DFT results

Task: estimate the DFT (PBE) result for SnCu (P4/mmm) (on the lattice of AlCu).
Answer: elastic stiffness coefficient c13 283.4 GPa, elastic stiffness coefficient c33 356.3 GPa and elastic stiffness coefficient c44 38.79 GPa

Q: What does DFT (PBE) give for NiPtAgAl (P4mm, #99)?
A: The elastic stiffness coefficient c13 is 137.3 GPa, the elastic stiffness coefficient c33 is 171.2 GPa, the elastic stiffness coefficient c44 is 79.32 GPa, the directionally averaged bare plasma frequency is 5.188 eV, the Drude ħω_p (ab-plane component) is 5.073 eV and the free-carrier plasma energy in the c direction is 5.410 eV.

Q: What does DFT (PBE) give for Al2AsSb (P-4m2)?
A: The elastic stiffness coefficient c13 is 40.85 GPa, the elastic stiffness coefficient c33 is 87.49 GPa, the elastic stiffness coefficient c44 is 42.19 GPa, the Poisson's ratio (Voigt–Reuss–Hill average) is 0.253, the Vickers hardness predicted by an empirical model is 5.058 GPa and the longitudinal sound speed in the polycrystalline material is 5.101 km s⁻¹.

Task: estimate the DFT (PBEsol) result for TaMoC2 (P4/mmm, #123) (lattice parameters set to ZrTaC2 values).
Answer: elastic stiffness coefficient c13 93.74 GPa, elastic stiffness coefficient c33 484.8 GPa, elastic stiffness coefficient c44 142.5 GPa, Poisson's ratio (Voigt–Reuss–Hill average) 0.209, longitudinal sound speed in the polycrystalline material 6.315 km s⁻¹ and isotropic aggregate VS 3.828 km s⁻¹

Q: What does PBE+D3(BJ) give for PtSeTe (P3m1)?
A: The elastic stiffness coefficient c13 is 48.46 GPa, the elastic stiffness coefficient c33 is 76.74 GPa, the elastic stiffness coefficient c44 is 43.68 GPa, the Poisson's ratio (Voigt–Reuss–Hill average) is 0.268, the longitudinal sound speed in the polycrystalline material is 3.577 km s⁻¹ and the isotropic aggregate VS is 2.014 km s⁻¹.

Task: estimate the DFT (r2SCAN) result for ZnSnO3 (R32).
Answer: elastic stiffness coefficient c13 114.6 GPa, elastic stiffness coefficient c33 268.8 GPa, elastic stiffness coefficient c44 57.85 GPa, Poisson's ratio (Voigt–Reuss–Hill average) 0.347, longitudinal sound speed in the polycrystalline material 6.204 km s⁻¹ and isotropic aggregate VS 3.002 km s⁻¹

Task: estimate the DFT (PBE) result for InAuSb2 (P-4m2, #115).
Answer: elastic stiffness coefficient c13 42.00 GPa, elastic stiffness coefficient c33 48.14 GPa, elastic stiffness coefficient c44 8.26 GPa, Poisson's ratio (Voigt–Reuss–Hill average) 0.429, longitudinal sound speed in the polycrystalline material 2.773 km s⁻¹ and isotropic aggregate VS 0.976 km s⁻¹

Task: estimate the DFT (PBEsol) result for InAlO3 (R-3c, #167).
Answer: elastic stiffness coefficient c13 95.46 GPa, elastic stiffness coefficient c33 304.4 GPa, elastic stiffness coefficient c44 93.04 GPa, Poisson's ratio (Voigt–Reuss–Hill average) 0.328, longitudinal sound speed in the polycrystalline material 6.867 km s⁻¹ and isotropic aggregate VS 3.474 km s⁻¹

Task: estimate the DFT (PBEsol) result for ordered PbHf0.5Ti0.5O3 (P4mm, #99).
Answer: elastic stiffness coefficient c13 88.76 GPa, elastic stiffness coefficient c33 149.0 GPa, elastic stiffness coefficient c44 33.45 GPa, Poisson's ratio (Voigt–Reuss–Hill average) 0.321, longitudinal sound speed in the polycrystalline material 4.669 km s⁻¹ and isotropic aggregate VS 2.397 km s⁻¹

Q: What does DFT (PBEsol) give for lutetium niobate (I41/amd, #141)?
A: The elastic stiffness coefficient c13 is 92.17 GPa, the elastic stiffness coefficient c33 is 280.2 GPa, the elastic stiffness coefficient c44 is 13.96 GPa, the Poisson's ratio (Voigt–Reuss–Hill average) is 0.392, the longitudinal sound speed in the polycrystalline material is 5.371 km s⁻¹ and the isotropic aggregate VS is 2.261 km s⁻¹.

Task: estimate the DFT (LDA) result for Mg3SeTe2 (P3m1, #156).
Answer: elastic stiffness coefficient c13 29.32 GPa, elastic stiffness coefficient c33 67.02 GPa, elastic stiffness coefficient c44 11.33 GPa, Poisson's ratio (Voigt–Reuss–Hill average) 0.356, longitudinal sound speed in the polycrystalline material 4.022 km s⁻¹ and isotropic aggregate VS 1.904 km s⁻¹

Task: estimate the DFT (r2SCAN) result for delta-AuSn (P63/mmc, #194).
Answer: elastic stiffness coefficient c13 61.50 GPa, elastic stiffness coefficient c33 157.1 GPa, elastic stiffness coefficient c44 25.44 GPa, Poisson's ratio (Voigt–Reuss–Hill average) 0.378, longitudinal sound speed in the polycrystalline material 3.196 km s⁻¹ and isotropic aggregate VS 1.417 km s⁻¹
As measured, it has a Poisson's ratio of 0.3 (δ, polycrystal, resonance).

Q: What does DFT (PBEsol) give for infinite-layer CaFeO2 (P4/mmm, #123) (lattice parameters set to CaCuO2 values)?
A: The elastic stiffness coefficient c13 is 48.95 GPa, the elastic stiffness coefficient c33 is 166.4 GPa, the elastic stiffness coefficient c44 is 56.97 GPa, the largest local spin magnetic moment μ_spin is 2.728 μ_B, the Poisson's ratio (Voigt–Reuss–Hill average) is 0.224 and the longitudinal sound speed in the polycrystalline material is 6.982 km s⁻¹.

Q: What does DFT (PBE) give for LiAuO (I4/mmm, #139)?
A: The elastic stiffness coefficient c13 is 46.32 GPa, the elastic stiffness coefficient c33 is 80.64 GPa, the elastic stiffness coefficient c44 is 16.96 GPa, the Poisson's ratio (Voigt–Reuss–Hill average) is 0.346, the longitudinal sound speed in the polycrystalline material is 3.357 km s⁻¹ and the isotropic aggregate VS is 1.630 km s⁻¹.

Q: What does DFT (PBEsol) give for Zn3SeTe2 (I-4m2, #119)?
A: The elastic stiffness coefficient c13 is 43.50 GPa, the elastic stiffness coefficient c33 is 74.67 GPa, the elastic stiffness coefficient c44 is 33.67 GPa, the Poisson's ratio (Voigt–Reuss–Hill average) is 0.299, the longitudinal sound speed in the polycrystalline material is 3.952 km s⁻¹ and the isotropic aggregate VS is 2.116 km s⁻¹.

Q: What does PBE+D3(BJ) give for In2SeS (P63mc)?
A: The elastic stiffness coefficient c13 is 12.98 GPa, the elastic stiffness coefficient c33 is 37.14 GPa, the elastic stiffness coefficient c44 is 8.78 GPa and the Poisson's ratio (Voigt–Reuss–Hill average) is 0.277.

Q: What does DFT (PBE) give for RhCuAl2 (P4/mmm, #123)?
A: The elastic stiffness coefficient c13 is 130.9 GPa, the elastic stiffness coefficient c33 is 185.1 GPa, the elastic stiffness coefficient c44 is 100.5 GPa, the directionally averaged bare plasma frequency is 5.983 eV, the Drude ħω_p (ab-plane component) is 5.455 eV and the free-carrier plasma energy in the c direction is 6.920 eV.

Task: estimate the optB88-vdW result for NbSSe (R3m, #160) (lattice parameters set to MoSSe values).
Answer: elastic stiffness coefficient c13 17.54 GPa, elastic stiffness coefficient c33 59.90 GPa, elastic stiffness coefficient c44 6.23 GPa and Poisson's ratio (Voigt–Reuss–Hill average) 0.321

Q: What does r2SCAN+rVV10 give for hexagonal vanadium diboride?
A: The elastic stiffness coefficient c13 is 126.5 GPa, the elastic stiffness coefficient c33 is 520.2 GPa, the elastic stiffness coefficient c44 is 237.3 GPa, the Poisson's ratio (Voigt–Reuss–Hill average) is 0.164, the longitudinal sound speed in the polycrystalline material is 11.16 km s⁻¹ and the isotropic aggregate VS is 7.076 km s⁻¹.

Task: estimate the DFT (PBEsol) result for lanthanum lutetium oxide (P3m1, #156).
Answer: elastic stiffness coefficient c13 90.59 GPa, elastic stiffness coefficient c33 156.3 GPa, elastic stiffness coefficient c44 70.99 GPa, Poisson's ratio (Voigt–Reuss–Hill average) 0.390, longitudinal sound speed in the polycrystalline material 4.609 km s⁻¹ and isotropic aggregate VS 1.956 km s⁻¹

Q: What does DFT (r2SCAN) give for In3AlGa2P6 (P31m, #157)?
A: The elastic stiffness coefficient c13 is 37.56 GPa, the elastic stiffness coefficient c33 is 166.1 GPa, the elastic stiffness coefficient c44 is 34.52 GPa, the Poisson's ratio (Voigt–Reuss–Hill average) is 0.268, the Vickers hardness predicted by an empirical model is 6.307 GPa and the longitudinal sound speed in the polycrystalline material is 5.604 km s⁻¹.

Q: What does DFT (r2SCAN) give for ordered Sr0.5Ca0.5Te (P4/mmm, #123)?
A: The elastic stiffness coefficient c13 is 12.73 GPa, the elastic stiffness coefficient c33 is 86.28 GPa, the elastic stiffness coefficient c44 is 18.01 GPa, the Poisson's ratio (Voigt–Reuss–Hill average) is 0.234, the longitudinal sound speed in the polycrystalline material is 3.918 km s⁻¹ and the isotropic aggregate VS is 2.309 km s⁻¹.

Q: What does DFT (LDA) give for Ga2AlN3 (I-4m2, #119)?
A: The elastic stiffness coefficient c13 is 155.8 GPa, the elastic stiffness coefficient c33 is 284.8 GPa, the elastic stiffness coefficient c44 is 164.7 GPa, the Poisson's ratio (Voigt–Reuss–Hill average) is 0.259, the Vickers hardness predicted by an empirical model is 17.38 GPa and the longitudinal sound speed in the polycrystalline material is 8.160 km s⁻¹.

Q: What does DFT (PBE) give for Li2VNbO6 (R-3, #148)?
A: The elastic stiffness coefficient c13 is 86.67 GPa, the elastic stiffness coefficient c33 is 277.5 GPa, the elastic stiffness coefficient c44 is 103.7 GPa, the Poisson's ratio (Voigt–Reuss–Hill average) is 0.218, the longitudinal sound speed in the polycrystalline material is 8.143 km s⁻¹ and the isotropic aggregate VS is 4.888 km s⁻¹.

Q: What does PBE+D3(BJ) give for InGaSe2 (P63mc)?
A: The elastic stiffness coefficient c13 is 10.42 GPa, the elastic stiffness coefficient c33 is 61.67 GPa and the elastic stiffness coefficient c44 is 10.02 GPa.

Task: estimate the DFT (PBEsol) result for Hf2AgCd (P4mm, #99).
Answer: elastic stiffness coefficient c13 103.7 GPa, elastic stiffness coefficient c33 140.9 GPa, elastic stiffness coefficient c44 83.28 GPa, Poisson's ratio (Voigt–Reuss–Hill average) 0.308, longitudinal sound speed in the polycrystalline material 3.929 km s⁻¹ and isotropic aggregate VS 2.071 km s⁻¹

Q: What does DFT (PBEsol) give for Cs2AgYCl6 (P4/mmm, #123)?
A: The elastic stiffness coefficient c13 is 10.41 GPa, the elastic stiffness coefficient c33 is 21.88 GPa, the elastic stiffness coefficient c44 is 6.42 GPa, the Poisson's ratio (Voigt–Reuss–Hill average) is 0.294, the longitudinal sound speed in the polycrystalline material is 3.143 km s⁻¹ and the isotropic aggregate VS is 1.697 km s⁻¹.

Q: What does DFT (PBE) give for ZnTlScO4 (R3m, #160)?
A: The elastic stiffness coefficient c13 is 83.91 GPa, the elastic stiffness coefficient c33 is 190.5 GPa, the elastic stiffness coefficient c44 is 42.09 GPa, the Poisson's ratio (Voigt–Reuss–Hill average) is 0.351, the longitudinal sound speed in the polycrystalline material is 5.335 km s⁻¹ and the isotropic aggregate VS is 2.554 km s⁻¹.

Task: estimate the PBE+D3(BJ) result for ordered Hg0.5Mg0.5S (P3m1, #156).
Answer: elastic stiffness coefficient c13 42.25 GPa, elastic stiffness coefficient c33 90.16 GPa, elastic stiffness coefficient c44 12.90 GPa, Poisson's ratio (Voigt–Reuss–Hill average) 0.379, longitudinal sound speed in the polycrystalline material 3.958 km s⁻¹ and isotropic aggregate VS 1.748 km s⁻¹

Q: What does DFT (PBE) give for CaZnO2 (P-6m2, #187)?
A: The elastic stiffness coefficient c13 is 64.56 GPa, the elastic stiffness coefficient c33 is 185.4 GPa, the elastic stiffness coefficient c44 is 60.64 GPa and the Poisson's ratio (Voigt–Reuss–Hill average) is 0.348.

Q: What does DFT (PBE) give for ordered In0.5Ga0.25Al0.25P (P-4m2, #115) (lattice parameters set to In2GaAlAs4 values)?
A: The elastic stiffness coefficient c13 is 20.39 GPa, the elastic stiffness coefficient c33 is 72.53 GPa, the elastic stiffness coefficient c44 is 41.11 GPa, the Poisson's ratio (Voigt–Reuss–Hill average) is 0.150, the longitudinal sound speed in the polycrystalline material is 4.867 km s⁻¹ and the isotropic aggregate VS is 3.122 km s⁻¹.

Task: estimate the DFT (PBE) result for Zn2SeTe (P3m1).
Answer: elastic stiffness coefficient c13 25.60 GPa, elastic stiffness coefficient c33 85.29 GPa, elastic stiffness coefficient c44 15.58 GPa, Poisson's ratio (Voigt–Reuss–Hill average) 0.316, longitudinal sound speed in the polycrystalline material 3.733 km s⁻¹ and isotropic aggregate VS 1.938 km s⁻¹